1. S_As near the Al2O3/As-terminated In0.5Ga0.5As(001) interface, 4.0 Å into the In0.5Ga0.5As from interface 1, the upper As-terminated (001) face of In0.5Ga0.5As against Al2O3: r2SCAN (remark: one site in one model; one charge is only metastable; the same calculation in HSE06 missed its lab check) thermodynamic charge-state transition energy (+1/0) from the valence band top of In0.5Ga0.5As 0.71 eV, thermodynamic charge-state transition energy (+1/-1) from the valence band top of In0.5Ga0.5As 0.74 eV, thermodynamic charge-state transition energy (0/-1) from the valence band top of In0.5Ga0.5As 0.77 eV